First-principles data

cubic strontium zirconium trioxide [No. 221] was studied in DFT-r2SCAN, where its CBM effective mass equals 0.55 m_e.

ScTaRu2 [No. 51] was studied in DFT-r2SCAN, where its average partial charge on scandium by Bader partitioning equals 1.53 e, its average partial charge on tantalum by Bader partitioning equals 1.27 e and its average partial charge on ruthenium by Bader partitioning equals -1.40 e.